First-principles data

r²SCAN run on Hf2ZrTiSe8, S substitutional on Se (S_Se) (site 2 of 4) in a sheet, 1 out of 16 finished: length of lattice vector a = 6.449 Å, lattice parameter b = 7.449 Å, thickness d from the bottommost to the topmost atom = 3.151 Å, average bond length at the dopant site (3 nearest neighbors) = 2.507 Å, relative change in area per atom = -0.445 %
r²SCAN+D3(BJ) run on Ga5Al3Se4S4 in P3m1, no. 156, P substitutional on S (P_S) (site 1 of 4), 1 out of 12 finished: length of lattice vector a = 3.680 Å, unit-cell edge length c = 31.41 Å, average bond length at the dopant site (3 nearest neighbors) = 2.309 Å, change in cell volume per atom = -0.313 %
PBEsol run on CaFe4Sb12 skutterudite finished: length of lattice vector a = 9.063 Å [experiment: a = 9.162 Å (filled skutterudite)]
r²SCAN+D3(BJ) run on NbMo2ReS8 in Pmm2 finished: length of lattice vector a = 3.235 Å, lattice parameter b = 11.95 Å, unit-cell edge length c = 5.563 Å
r²SCAN run on TiPd2 in I4/mmm, no. 139, Cd substitutional on Pd (Cd_Pd), 1 out of 18 finished: length of lattice vector a = 3.263 Å, unit-cell edge length c = 8.678 Å, average bond length at the dopant site (14 nearest neighbors) = 2.919 Å, change in cell volume per atom = 1.137 %
r²SCAN run on body-centered cubic Au finished: length of lattice vector a = 3.277 Å
r²SCAN run on Mg3Al2Se6 in R3, no. 146 finished: length of lattice vector a = 7.148 Å, unit-cell edge length c = 19.70 Å
r²SCAN run on TaW5Mo2 in I4/mmm finished: length of lattice vector a = 6.355 Å, unit-cell edge length c = 6.356 Å